Calculated properties

When Ti3Co2Au3 (space group P-62m) ([11-20], [0001] shear strain component = +2.25%) is calculated with DFT (r2SCAN), the calculated band gap is 0.0 eV.
When C6H11NSe5 (space group P1) (under 8 GPa) is calculated with TASK, the calculated band gap is 1.5 eV.
We ran r²SCAN+D3(BJ) on BiAs2Te3 (space group P-3m1) (+2.4% shear strain between [1-100] and [0001]) and found that its calculated band gap is 0.0 eV.
We ran r²SCAN+D3(BJ)-ATM on AgSbS16F6 (space group C2/c) (under 1 GPa) and found that its calculated band gap is 2.7 eV.
When C14H14N4O6 (space group P-1) (under 6 GPa) is calculated with HSE06+D3(BJ), the calculated band gap is 3.4 eV.
We ran GW (G0W0@r²SCAN) on C6HI2N3O6 (space group C2) (at 1.5 GPa) and found that its calculated band gap is 4.0 eV.
We ran DFT (LDA) on C4O2Se4 (space group P21/c) (under 1.5 GPa) and found that its calculated band gap is 2.1 eV.
When C12H6N2O2S2 (space group P21/c) (under 4 GPa) is calculated with TASK, the calculated band gap is 1.1 eV.